Simulation summary

BeS [F-43m, #216] by HSE06 → calculated bandgap 4.08 eV; vs expt.: band gap = 5.5 eV